DFT results

compound & symmetry & case & theory & remark & result \\
\hline
CoGa$_3$Zr$_2$ & P6$_3$/mmc, no. 194 & - & DFT-PBEsol & - & compression modulus 144 GPa \\
IrMnMoSi(1 1 0) & F-43m, no. 216 & film 6.3 angstroms in thickness & DFT-r2SCAN & doubtful & density of states N(E) averaged over approximately E$_F$ ± 0.2 eV 0.666 states/eV per atom; spin polarisation of the electronic states near the Fermi level 11.28 %; highest spin moment of any atom 3.747 μ_B \\
TiMnFeAl & F-43m & (110) surface, 8.2 Å film & DFT-r2SCAN & doubtful & density of states N(E) averaged over approximately E$_F$ ± 0.2 eV 0.716 states/eV per atom; spin polarisation of the electronic states near the Fermi level -7.30 %; highest spin moment of any atom 3.390 μ_B \\
YAgS2 & P212121 & - & MACE-MPA-0 (machine-learned potential) & - & compression modulus 57 GPa \\
CoPd & P3m1, no. 156 & point defect $\mathrm{Ir_{Co}}$ (site 3 of 3), with 16.7% iridium & DFT-PBEsol & - & density of states N(E) averaged over approximately E$_F$ ± 0.4 eV 1.126 states/eV per atom; spin polarisation of the electronic states near the Fermi level -46.01 %; total spin moment m$_s$ of the cell 11.4 μ_B; highest spin moment of any atom 1.995 μ_B \\
FeO$_3$Rb$_3$ & C2/m, no. 12 & point defect $\mathrm{In_{Fe}}$, 1/4 substitution & vdW-DF-cx & doubtful: it includes the strain energy of another functional's geometry & substitutional energy 0.3 eV \\
YPt6Ga & P4/mmm & neutral Pt vacancy (next to 8 Pt and 4 Y), 32-atom cell & r2SCAN+SOC & - & density of states N(E) averaged over approximately E$_F$ ± 0.4 eV 0.593 states/eV per atom \\
CuRh$_4$Sb$_3$Sr$_2$ & C222, no. 21 & point defect $\mathrm{Pt_{Rh}}$ (site 1 of 3), 1/12 substitution & PBEsol+DMFT & - & largest persistent d-electron local moment in the paramagnet 0.125 μ_B; maximum equal-time d-shell moment 1.155 μ_B \\